Crystal  Symmetry  System  Functional  Remark  E_f [eV]
RuPtNi2Al4  P4mm, no. 99  neutral Al vacancy (next to 6 Al, 4 Ni and 4 Pt), 32-atom simulation cell, with respect to the elemental phases  r²SCAN+rVV10  -  1.99
ordered Mg0.25Zn0.75Cu  P4/mmm, no. 123  neutral Cu vacancy, 32-atom simulation cell, with respect to the elemental phases  BEEF-vdW  doubtful: it includes the strain energy of another functional's geometry  0.23
LaRhSn3  I4mm, no. 107  neutral La vacancy, 25-atom simulation cell, with respect to the elemental phases  GAM  doubtful: it includes the strain energy of another functional's geometry  2.71
KH3Cu2Se2O10  C2/m, no. 12  neutral H vacancy (2-fold site), 36-atom simulation cell, with respect to the elemental phases  HSE06  doubtful: it includes the strain energy of another functional's geometry  3.74